DFT results

## clean β-Ga2O3(010), reaction SiMe3(NMe2) → SiMe3* + NMe2* (dissociative adsorption), A = 1.37 nm² per surface cell
r2SCAN+rVV10 results
R(Si-O) in the transition-state geometry, new bond: 1.79 Å
R(N-Ga) in the transition-state geometry, new bond: 1.89 Å
R(Si-N) in the transition-state geometry, bond broken: 2.39 Å
lower bound on the size of the imaginary frequency along the reaction coordinate at the TS: 124 1/cm

## hydroxylated α-cristobalite SiO2(101) with 4.9 single silanols per nm², reaction O-H* + SiMe3Cl + NMe3 → O-SiMe3* + NMe3·HCl (first ligand exchange), A = 1.63 nm² per surface cell
r2SCAN+rVV10 results
remark: the relay never takes the proton
R(Si-O) in the transition-state geometry, new bond: 2.02 Å
R(O-H) in the transition-state geometry, bond broken: 0.99 Å
R(Si-Cl) in the transition-state geometry, bond broken: 2.64 Å
lower bound on the size of the imaginary frequency along the reaction coordinate at the TS: 155 1/cm

## β-Si3N4(0001) with 6.0 NH2 and 6.0 NH per nm², etch step (*N)2(*NH)SiH + H2O(g) → (*N)2(*NH)Si(OH) + H2(g) (H2O replacing H), 1.50 nm² cell
r2SCAN+rVV10 results
Si-O distance at the transition state (a bond that the reaction forms): 1.96 Å
H-H distance at the transition state (a bond that the reaction forms): 1.01 Å
oxygen–hydrogen separation in the transition state for the bond that breaks: 1.19 Å
silicon–hydrogen separation in the transition state for the bond that breaks: 1.73 Å
lower limit for the imaginary reaction-coordinate frequency of the activated complex: 1042 1/cm

## clean Mo(110), reaction Si(OH)(OtBu)3 → Si(OH)(OtBu)2* + OtBu* (Si(OH)(OtBu)3 = tris(tert-butoxy)(hydroxy)silane), A = 1.12 nm² per cell
r2SCAN+rVV10 results
remark: crowded by its periodic images
Si–O separation at the saddle point for the bond that breaks: 2.05 Å
lower bound for the imaginary normal-mode frequency of the first-order saddle point: 137 1/cm
zero-point energy correction to the transition-state energy relative to the separated reactants: -0.14 eV